crystal & symmetry & system & functional & remark & result \\
\hline
monoclinic HfO2 & P21/c & W on Hf's site next to Zr on Hf's site, charge +1, spin 1/2, about C1 symmetry, nucleus: Zr with 7 O at 2.04 to 2.29 Å, part of the defect, 3.45 Å from the atom with the most spin & PBEsol on HSE06 geometries & not checked against measurements & quadrupole coupling eQVzz/h of ⁹¹Zr -28.8 MHz \\
monoclinic zirconia & - & Ca incorporated on the Zr sublattice, charge -1, spin 1/2, about C1 symmetry, nucleus: Zr with 7 O at 2.04 to 2.24 Å, 2.12 Å from the atom with the most spin & r2SCAN on HSE06 geometries & this charge is never the stable one & quadrupole coupling eQVzz/h of ⁹¹Zr -10.7 MHz; net spin on the atom (in its Voronoi cell) -0.017 electrons \\